Computed values

Compound	Symmetry	Method	Theoretical Eg [eV]
BeZnTe2 (beryllium zinc telluride)	Pmc21	WC	1.56